DFT results

r²SCAN on HSE06 geometries run on hafnium(IV) silicate (space group I41/amd, #141), boron-on-silicon substitution, charge +1, spin 1, about C2v symmetry, nucleus: Hf with 8 O at 2.07 to 2.46 Å, 2.46 Å from the atom with the most spin (remark: a lower, rearranged state exists; the isotropic part lacks core polarization) finished: A_iso(¹⁷⁷Hf) = -8.46 MHz, ¹⁷⁷Hf dipolar HFC A_dip (A∥ = A_iso + 2A_dip) = -0.32 MHz
PBEsol on HSE06 geometries run on monoclinic hafnium(IV) oxide (space group P21/c, #14), gold at an interstitial site, charge +2, spin 1/2, about Ci symmetry, nucleus: Hf with 7 O at 2.02 to 2.32 Å, 3.32 Å from the atom with the most spin, mean of 2 alike (remark: hardly checked against measurements for such a metal; this charge is never the stable one; the isotropic part lacks core polarization) finished: A_iso(¹⁷⁷Hf) = -3.15 MHz, ¹⁷⁷Hf dipolar HFC A_dip (A∥ = A_iso + 2A_dip) = -0.09 MHz